Simulation summary

Ca4CuGa3 in No. 25 was studied in r2SCANh, where its computed Eg equals 0.00 eV.
Within DD-r2SCANH with spin-orbit coupling, CdZn2Te3 in No. 9 is found to have a computed Eg of 2.00 eV.
Within rev-vdW-DF2, bcc SF6 is found to have a computed Eg of 5.88 eV.
Ba4Nb2O9 in No. 176 was studied in G0W0 with spin-orbit coupling, where its computed Eg equals 5.65 eV.
LuYO3 in No. 62 was studied in hybrid DFT (HSE06), where its computed Eg equals 6.17 eV.
Within hybrid DFT (HSE06), CaPb3Te4 in No. 166 is found to have a computed Eg of 1.44 eV.
Within hybrid DFT (HSE06), Ca7Nb8VF48 in No. 2 is found to have a computed Eg of 1.88 eV.
Within hybrid DFT (HSE06), AgMg2InS4 in No. 31 is found to have a computed Eg of 2.87 eV.
CoTe7Se8O32 in P1 was studied in hybrid DFT (HSE06), where its computed Eg equals 0.80 eV.
Within hybrid DFT (HSE06), La10Bi8O27 in No. 1 is found to have a computed Eg of 2.22 eV.
PbMo2O5(SeO3)2 in No. 2 was studied in hybrid DFT (HSE06), where its computed Eg equals 3.69 eV.
Within DFT (r2SCAN), LiAg5Cd4 in No. 2 is found to have a computed Eg of 0.00 eV.
CsTb2Ag3Se5 in No. 63 was studied in hybrid DFT (HSE06) (remark: 4f levels left out), where its computed Eg equals 2.06 eV.
Rh18Zn10GeB8 in No. 127 was studied in DFT (r2SCAN), where its computed Eg equals 0.00 eV.
Within r2SCAN+rVV10, ScIrGe in Pnma is found to have a computed Eg of 0.00 eV.
Within hybrid DFT (HSE06), Sr2Bi2Te5 in No. 164 is found to have a computed Eg of 1.08 eV.